Calculated properties

r2SCAN meta-GGA gives Hf4MnRu3 (space group Pmmm) a bulk modulus of 199 GPa. r2SCAN+rVV10 predicts that ThTcCl (space group R-3m) has a states at Fermi level with spin-orbit coupling of 0.64 per eV per atom. r2SCAN+rVV10 predicts that NaBiMgSe3 (space group P21/m) has a mean Bader charge (Na) of 0.85 e, a mean Bader charge (Bi) of 1.19 e, a mean Bader charge (Mg) of 1.68 e and a mean Bader charge (Se) of -1.24 e. r2SCAN meta-GGA gives Hf3ZrC2S2 (space group P3m1) a shear modulus of 129 GPa, a Young's modulus of 313 GPa, a Poisson ratio of 0.21, a density of 9.88 g/cm³, a hydrostatic bulk modulus of 180 GPa and a universal anisotropy index of 0.07. r2SCAN+rVV10 gives C6H14N8O2 (space group C2/c) an elastic constant (C46) of -5.0 GPa. r2SCAN+rVV10 gives La5CoBi2 (space group Pbam) an interband ε2 (0.5 eV) of 57, an interband ε2 (0.75 eV) of 38, an interband ε2 (1 eV) of 28, an interband ε2 (1.25 eV) of 16, an interband ε2 (1.5 eV) of 12 and an interband ε2 (2 eV) of 15. r2SCAN meta-GGA gives RbTlCa2F6 (space group Fm-3m) a volume of 17.6 Å³ per atom. r2SCAN meta-GGA predicts that Na3CrV2S6 (space group C2/m) has an electron density of states mass of 1.8 m_e, an effective density of conduction states at 300 K of 6e+19 per cm³, a distance to the next conduction band of its spin of 0.45 eV, a distance to the conduction bottom of the other spin of 0.95 eV, a hole mass of 1.6 m_e and a hole density of states mass of 2.8 m_e.